Calculations on a N$_{\mathrm{C}}$-Sn$_{\mathrm{C}}$ pair in carbon (C) [Fd$\bar{3}$m] (charge 0, spin 1/2, about Cs symmetry, nucleus: C with 3 C at 1.49 to 1.50 Å, with the most spin) with DD-PBE0 on HSE06 geometries yield an A$_{iso}$(¹³C) of 162 MHz, a dipolar part of the ¹³C hyperfine interaction, (A∥ − A$_{iso}$)/2 of 65.0 MHz and a N↑ − N↓ in the atom's Voronoi cell of 0.546 electrons.
Calculations on a C$_{\mathrm{Si}}$-Mg$_{\mathrm{Si}}$ pair in 4H-carborundum [P6$_3$mc] (4H polytype, charge +1, spin 3/2, on the hexagonal site of Si and the quasi-cubic site of Si, about Cs symmetry, nucleus: C with 3 Si at 1.86 Å and 1 Mg at 2.24 Å, 5.23 Å from the atom with the most spin) with PBEsol on HSE06 geometries yield an A$_{iso}$(¹³C) of 9.80 MHz, a dipolar part of the ¹³C hyperfine interaction, (A∥ − A$_{iso}$)/2 of 8.63 MHz and a N↑ − N↓ in the atom's Voronoi cell of 0.295 electrons.